DFT results

We ran HSE06 on BaCa2S3 (barium calcium sulfide) in Immm (remark: doubtful) and found that its CBM effective mass is 0.42 m_0. When BaHfSe3 (barium hafnium selenide) in P-1 is calculated with optPBE-vdW (remark: doubtful: the gap is so narrow that the bands may be inverted), the CBM effective mass is 0.22 m_0. We ran optB88-vdW on LaLuInF7 (lanthanum lutetium indium fluoride) in Amm2 and found that its CBM effective mass is 1.02 m_0. When CuNa4KO2Se in P4/mmm is calculated with r2SCAN, the CBM effective mass is 0.68 m_0. We ran HLE16 on Lu4C3 (lutetium carbide) in I-43d and found that its CBM effective mass is 0.27 m_0. When Be2PN3 in Cmc21 is calculated with LDA, the CBM effective mass is 0.60 m_0. We ran PBEsol on NaCa2AsO in P4/mmm and found that its CBM effective mass is 0.21 m_0. We ran PBEsol on NaLaOTe in P4/nmm and found that its CBM effective mass is 1.27 m_0. When Ga3Al3P5As in P3m1 is calculated with WC, the CBM effective mass is 0.30 m_0. When Ba3TaNbO8 (barium tantalum niobium oxide) in R3m is calculated with r²SCAN+D3(BJ)-ATM, the CBM effective mass is 0.45 m_0. When Pb6SSe3Te2 in C2/m is calculated with HSE06 (remark: doubtful), the CBM effective mass is 0.16 m_0. When CaMgBiCl (calcium magnesium bismuth chloride) in R-3m is calculated with PBEsol+D3 (remark: doubtful), the CBM effective mass is 0.17 m_0.